Computed values

compound  symmetry  theory  γs [J m⁻²]  work function [eV]  experimental value
CuPtTe4  P2/m  r²SCAN+rVV10, for its lowest face  0.35  4.95  -
MnTa4C2S4  P2/m  r²SCAN+rVV10, for its lowest face  0.91  3.75  -
Tb4P3S  I4/mmm  r²SCAN+rVV10, for its lowest face  0.97  3.33  -
B20 CoSi  -  r²SCAN, for its lowest face  2.11  4.56  work function = 4.87 eV (polycrystal)